Simulation summary

Compound & Space group & System & Method & Result \\
\hline
CrRu & Cmmm & 99Ru Mössbauer effect & r²SCAN & isomer shift at Ru nuclei with respect to a metallic Ru absorber 0.06 mm/s \\
YRu4P3 & P4/mmm & 99Ru Mössbauer spectrum & r²SCAN & isomer shift at Ru nuclei with respect to a metallic Ru absorber -0.46 mm/s; signed quadrupole coupling constant (QCC) of Ru 0.14 mm/s; principal EFG component V$_{zz}$ at the Ru site 1.77 ×10²¹ V/m²; (V$_{xx}$ − V$_{yy}$)/V$_{zz}$ at the Ru site 0.74 \\
ZrMnRu2 & P4/mmm & 99Ru Mössbauer spectrum & r²SCAN & isomer shift at Ru nuclei with respect to a metallic Ru absorber -0.14 mm/s; signed quadrupole coupling constant (QCC) of Ru -0.38 mm/s; principal EFG component V$_{zz}$ at the Ru site -4.89 ×10²¹ V/m²; (V$_{xx}$ − V$_{yy}$)/V$_{zz}$ at the Ru site 0.28 \\
KTl$_2$RuBr$_8$ & P2/m & 99Ru Mössbauer effect & r2SCAN+rVV10 & isomer shift at Ru nuclei with respect to a metallic Ru absorber -0.67 mm/s; signed quadrupole coupling constant (QCC) of Ru 0.81 mm/s; principal EFG component V$_{zz}$ at the Ru site 10.4 ×10²¹ V/m²; (V$_{xx}$ − V$_{yy}$)/V$_{zz}$ at the Ru site 0.19 \\
ZnRuSbO6 & P42nm & 99Ru Mössbauer spectrum & r²SCAN & isomer shift at Ru nuclei with respect to a metallic Ru absorber 0.02 mm/s; signed quadrupole coupling constant (QCC) of Ru 0.19 mm/s; principal EFG component V$_{zz}$ at the Ru site 2.40 ×10²¹ V/m²; (V$_{xx}$ − V$_{yy}$)/V$_{zz}$ at the Ru site 0.35 \\
Ni$_5$Ru & Cmmm & 99Ru Mössbauer effect & r²SCAN & isomer shift at Ru nuclei with respect to a metallic Ru absorber -0.06 mm/s; signed quadrupole coupling constant (QCC) of Ru 0.02 mm/s; principal EFG component V$_{zz}$ at the Ru site 0.28 ×10²¹ V/m²; (V$_{xx}$ − V$_{yy}$)/V$_{zz}$ at the Ru site 0.82 \\
YRuRh$_2$C & P4/mmm & 99Ru Mössbauer effect & r²SCAN & isomer shift at Ru nuclei with respect to a metallic Ru absorber -0.40 mm/s; signed quadrupole coupling constant (QCC) of Ru -0.28 mm/s; principal EFG component V$_{zz}$ at the Ru site -3.68 ×10²¹ V/m²; (V$_{xx}$ − V$_{yy}$)/V$_{zz}$ at the Ru site 0.00 \\
RuRhSn$_4$ & I4/mcm & 99Ru Mössbauer effect & r²SCAN & isomer shift at Ru nuclei with respect to a metallic Ru absorber -0.63 mm/s; signed quadrupole coupling constant (QCC) of Ru 0.16 mm/s; principal EFG component V$_{zz}$ at the Ru site 2.07 ×10²¹ V/m²; (V$_{xx}$ − V$_{yy}$)/V$_{zz}$ at the Ru site 0.00 \\
PaRuIn & C2/m & 99Ru Mössbauer effect & r²SCAN & isomer shift at Ru nuclei with respect to a metallic Ru absorber -0.27 mm/s; signed quadrupole coupling constant (QCC) of Ru 2.07 mm/s; principal EFG component V$_{zz}$ at the Ru site 26.8 ×10²¹ V/m²; (V$_{xx}$ − V$_{yy}$)/V$_{zz}$ at the Ru site 0.04 \\
TiRu$_4$Al$_3$ & I4/mmm & 99Ru Mössbauer effect & r²SCAN & isomer shift at Ru nuclei with respect to a metallic Ru absorber -0.31 mm/s; signed quadrupole coupling constant (QCC) of Ru 0.08 mm/s; principal EFG component V$_{zz}$ at the Ru site 1.00 ×10²¹ V/m²; (V$_{xx}$ − V$_{yy}$)/V$_{zz}$ at the Ru site 0.32 \\
Nb6RuIr & Pm-3 & 99Ru Mössbauer spectrum & r²SCAN & isomer shift at Ru nuclei with respect to a metallic Ru absorber 0.15 mm/s; signed quadrupole coupling constant (QCC) of Ru 0.00 mm/s \\
Ni$_2$RuS$_4$ & Imma & 99Ru Mössbauer effect & r²SCAN & isomer shift at Ru nuclei with respect to a metallic Ru absorber -0.38 mm/s; signed quadrupole coupling constant (QCC) of Ru -0.63 mm/s; principal EFG component V$_{zz}$ at the Ru site -8.09 ×10²¹ V/m²; (V$_{xx}$ − V$_{yy}$)/V$_{zz}$ at the Ru site 0.45 \\
VNiRuRh & Pmmm & 99Ru Mössbauer effect & r²SCAN & isomer shift at Ru nuclei with respect to a metallic Ru absorber 0.03 mm/s; signed quadrupole coupling constant (QCC) of Ru -0.38 mm/s; principal EFG component V$_{zz}$ at the Ru site -4.86 ×10²¹ V/m²; (V$_{xx}$ − V$_{yy}$)/V$_{zz}$ at the Ru site 0.87 \\
Ru$_{4}$PrB$_{4}$ & I4$_{1}$/acd, No. 142 & Ru-99 Mossbauer data & r²SCAN & isomer shift at Ru nuclei with respect to a metallic Ru absorber -0.24 mm/s; signed quadrupole coupling constant (QCC) of Ru -0.44 mm/s; principal EFG component V$_{zz}$ at the Ru site -5.67 ×10²¹ V/m²; (V$_{xx}$ − V$_{yy}$)/V$_{zz}$ at the Ru site 0.80 \\
RuAu$_{2}$F$_{8}$ & P$\bar{1}$, No. 2 & Ru-99 Mossbauer data & r2SCAN+rVV10 & isomer shift at Ru nuclei with respect to a metallic Ru absorber -0.10 mm/s; signed quadrupole coupling constant (QCC) of Ru 0.83 mm/s; principal EFG component V$_{zz}$ at the Ru site 10.8 ×10²¹ V/m²; (V$_{xx}$ − V$_{yy}$)/V$_{zz}$ at the Ru site 0.85 \\
RuSn & Pm$\bar{3}$m & 99Ru Mössbauer effect & r²SCAN & isomer shift at Ru nuclei with respect to a metallic Ru absorber -0.79 mm/s; signed quadrupole coupling constant (QCC) of Ru 0.00 mm/s \\